Calculated properties

Ge8SiC (Imm2) (-3.6% biaxial strain in the (001) plane, other dimensions held) was studied in vdW-DF-C09, where its electronic density of states near the Fermi level (within about 0.2 eV) equals 0.088 states/eV per atom, its energy difference ΔE with respect to the unstrained lattice equals 31.63 meV/atom and its average in-plane normal stress (+ tensile, − compressive) equals -7.467 GPa.